Calculations on Tl₂SnB₂O₆ (R3̄m, No. 166) with r2SCAN+rVV10 shifted to the HSE06 gap yield a n_∞ of 1.98, an optical dielectric constant of 3.93, a refractive index n (λ = 589 nm) of 2.03, a Δn(λ → ∞) of 0.097, a birefringence at 589 nm of 0.108 and an Abbe's number of 29.